First-principles data

crystal, theory, work of separation per unit area [J/m²], shortest nearest-neighbor distance across the interface [Å], interfacial dipole energy [eV]
I4/mmm RbAgO(100) on I-42d CuInSe2(103), r²SCAN+rVV10, 0.823, 2.04, -2.41